Computed values

We ran HSE06 on Al on La's site next to interstitial O in hexagonal La2O3 [P-3m1] (charge +1, spin 1/2, about C1 symmetry, nucleus: La with 7 O at 2.34 to 2.82 Å, 5.02 Å from the atom with the most spin) (remark: the isotropic part lacks core polarization) and found that its ¹³⁹La isotropic hyperfine coupling constant is 9.95 MHz and its lanthanum-139 axial hyperfine parameter b (with A∥ = a + 2b) is 1.65 MHz.